According to r2SCAN, H1 K2 Nb1 O4 in Pc, no. 7 has an ε(0) of 20.5. According to r2SCAN, beta-Li3Sb has an ε(0) of 21.8. At the r2SCAN level, Ba1 O6 Sr1 Zr2 in Pmc21, no. 26 shows an ε(0) of 44.3. At the r2SCAN+rVV10 level, Bi2 Ge1 Te4 in R-3m, no. 166 shows an ε(0) of 223.4. According to r2SCAN+rVV10, Li2(NH3)CN2 in P1, no. 1 has an ε(0) of 4.4. According to r2SCAN, KSrTaO4 in P4/nmm has an ε(0) of 33.9. At the r2SCAN level, tetragonal TaO(PO4) shows an ε(0) of 11.5. According to r2SCAN, LiScSe2 in Pmmn has an ε(0) of 21.1. According to r2SCAN+rVV10, BaCl2 in P-62m has an ε(0) of 9.6. When BaCl2 (Pnma) is measured, the static permittivity is 11 (anhydrous). According to LDA, Be2 F3 O3 V1 in C2, no. 5 has an ε(0) of 5.2. At the HSE06 level, O1 Pb1 in P4/nmm, no. 129 shows an ε(0) of 13.6. Experiment gives it a static permittivity of 25.9 (tetragonal). At the r2SCAN level, Na3PO4 in Pmn21 shows an ε(0) of 4.5.